Calculated properties

Task: estimate the ωB97M-V/SMD//B3LYP-D4 result for Si-N bond breaking by H2O, with assistance from H3PO4, in the water-solvated SiF3-N(CH3)2 cluster model of SiCN (3 additional explicit H₂O, etchant at 1 mol L⁻¹, associative reaction path) (remark: this method missed its lab check).
Answer: Gibbs free energy of the third intermediate (adduct) relative to the separated reactants at 25 °C -53.8 kJ/mol and relative free energy of the product complex (PC) at 25 °C, with the sum of the isolated reactants set to zero -95.8 kJ/mol

Q: What does r2SCAN meta-GGA give for an O atom (bonded to 4 Zn; 3.95 Å from the defect) at an O vacancy (charge +2; the missing O was bonded to 2 In and 2 Zn; nearest metals Zn at 2.3 Å, Zn at 2.4 Å, In at 2.4 Å, In at 2.7 Å and Zn at 2.9 Å) in indium zinc oxide (amorphous, 1 In per 5 Zn) (remark: such values missed their lab check; a learned potential made the glass)?
A: The ¹⁷O QCC (C_Q) is -1.93 MHz and the quadrupole asymmetry parameter η is 0.65.

Task: estimate the r2SCAN meta-GGA result for v_As–C_As in cubic gallium arsenide (total spin moment of 0 μB in the +2 charge state and 1 μB in the +1 charge state) (remark: one charge is never the lowest (negative U); this method missed its lab check).
Answer: (2+/+) double donor level above the valence band 0.19 eV and (2+/+) double donor level below the conduction band 0.77 eV

Q: What does r2SCAN+rVV10 give for antipolar orthorhombic (Pbca) Hf0.5Zr0.5O2 with Be on 3.12% of the cation sites and compensating vacancies on 1.56% of the O sites (clamped to the polar phase's (001) plane at 0% biaxial strain, in its own lowest orientation, one quasi-random Zr16Hf15BeO63 cell) (remark: not checked against measurements)?
A: The theoretical band gap (counting any defect levels) is 4.41 eV.

Task: estimate the rev-vdW-DF2 result for monolayer ZrSSe on monolayer ZrS2, Se-Zr-S from the bottom, in AbC BcA stacking (stacking listed bottom to top, anions in uppercase, layers strained to a common in-plane lattice constant) (remark: not checked against measurements).
Answer: potential step (top vacuum minus bottom vacuum) 59.6 mV, interlayer shear mode frequency in the rigid-layer approximation 11.5 1/cm and ω_LBM (rigid layers) 36.4 1/cm

Q: What does HSE06 hybrid DFT give for the Au_Si defect in zinc-blende Si0.5Ge0.5 (ordered alloy, ground-state structure in each charge state) (remark: the spin is unsure; not checked against measurements)?
A: The Fermi level above E_V at which the stable charge state changes between 0 and -1, for a hydrostatic volume change of -1.5% is 0.476 eV, the Fermi level above E_V at which the stable charge state changes between 0 and -1, for a hydrostatic volume change of +1.5% is 0.478 eV, the defect level (0/-1) above E_v with -2% biaxial strain in the (001) plane, in the energetically preferred orientation is 0.463 eV, the defect level (0/-1) above E_v with +2% biaxial strain in the (001) plane, in the energetically preferred orientation is 0.238 eV and the CTL (0/-1) from the valence band edge at +1% strain, [110] uniaxial loading, most favourable orientation is 0.461 eV.

Q: What does r2SCAN+rVV10 give for an N atom (bonded to 2 C and Zr; one of 2 alike) of intact adsorbed Zr(NMe2)4 on fluorinated monoclinic HfO2(-111), with 18.3 F per nm² (coverage 0.76 per nm²) (remark: the surface is metastable, as it has a lower form; a bond of the surface opens)?
A: The length of the N–C bond is 1.45 Å, the length of the N–Zr bond is 1.99 Å and the height h above the top non-H atom of the adsorbate-free slab is 1.8 Å.

Task: estimate the TASK on r2SCAN geometries result for InGaZnO4 (space group R3m) with 6.25% W substitution on the Zn sublattice (7.7×10²⁰ cm⁻³) (layered crystal, Ga and Zn never sharing a layer, neutral dopant supercell, cell not relaxed after doping (undoped r2SCAN lattice), 3m site, no spin-orbit) (remark: not checked against measurements).
Answer: W contribution to the conduction band minimum 0.5 % and spin splitting at the bottom of the conduction band (E_minority − E_majority) 0.040 eV

Task: estimate the B2GP-PLYP-D3(BJ)//ωB97X-D3(BJ) result for gaseous CrO2 (name: chromium dioxide) (remark: this method's mean absolute error is over its lab check's limit; spin-contaminated).
Answer: adiabatic EA 2.19 eV

Task: estimate the HSE06 on r2SCAN geometries result for an O atom (bonded to 2 Ga; 3.78 Å from the defect) at an O vacancy (charge 0; the missing O was bonded to 3 Ga; nearest metals Ga at 1.4 Å, Ga at 1.7 Å, Ga at 2.5 Å, Ga at 3.3 Å and Ga at 3.4 Å) in am-Ga2O3 (remark: such values missed their lab check; a learned potential made the glass).
Answer: ¹⁷O QCC (C_Q) 5.65 MHz

Q: What does HSE06 on r2SCAN geometries give for a Ga atom (bonded to 4 O; 3.62 Å from the defect) at an O vacancy holding one H (charge +1; as H on metal; the missing O was bonded to 3 In and 1 Ga; nearest metals In at 2.3 Å, In at 2.4 Å, Ga at 2.4 Å, In at 2.5 Å and Ga at 2.8 Å) in amorphous In-Ga-Zn oxide (In:Ga:Zn = 2:3:1) (remark: such values missed their lab check; a learned potential made the glass)?
A: The gallium-71 quadrupolar coupling C_Q is 15.8 MHz.

Task: estimate the HSE06 hybrid DFT result for Y_Al–Hf_Al in wurtzite aluminum nitride (space group P6_3mc) (charge 0, spin 1/2, about C1 symmetry, nucleus: Y with 5 N at 2.16 to 2.99 Å, part of the defect, 3.1 Å from the atom with the most spin) (remark: hardly checked against measurements for such a metal; the isotropic part lacks core polarization).
Answer: yttrium-89 principal hyperfine coupling closest to zero -12.6 MHz, intermediate-magnitude principal value of the ⁸⁹Y hyperfine tensor -15.4 MHz and largest-magnitude principal value of the ⁸⁹Y hyperfine tensor -47.0 MHz

Q: What does r2SCAN meta-GGA give for a Ga atom (bonded to 4 O; 3.99 Å from the defect) at interstitial H (charge +1; as a hydroxyl; nearest metals Zn at 2.2 Å, Ga at 2.5 Å, Zn at 2.5 Å, Zn at 2.9 Å and Ga at 3.0 Å) in amorphous Ga-Zn oxide (Ga:Zn = 1:2) (remark: such values missed their lab check; a learned potential made the glass)?
A: The gallium-71 quadrupolar coupling C_Q is -12.9 MHz and the quadrupole asymmetry parameter η is 0.78.

Task: estimate the ωB97M-V//ωB97X-D3(BJ) result for gaseous VH(NHMe)3 (name: hydridotris(methylamido)vanadium).
Answer: V(3d) character of the attached electron's orbital at the anion's equilibrium geometry 80 %, N(2p) character of the attached electron's orbital at the anion's equilibrium geometry 13 % and RMS radius of the excess-electron orbital in the relaxed anion 1.3 Å

Q: What does ωB97M-V/SMD//B3LYP-D4 with no outer waters give for aqueous-phase [Au(C2H8N2)(OH)] (linear, singlet, ligand bound by 1 amine N; ligand, in any protonation state: ethylenediamine)?
A: The Wiberg bond order of the Au–N(amine) bond is 0.40 and the bond order between gold and coordinated OH⁻ from Wiberg analysis is 0.42.

Task: estimate the r2SCAN with semicore states result for an In atom (bonded to 6 O at 2.05 to 2.45 Å) in amorphous multicomponent oxide with In, Ga and Zn cations in a mole ratio of 3:1:1 (pristine structure from quench run 5) (remark: such values missed their lab check, which had only other elements; a learned potential made the glass).
Answer: quadrupole coupling constant C_Q of ¹¹⁵In -420 MHz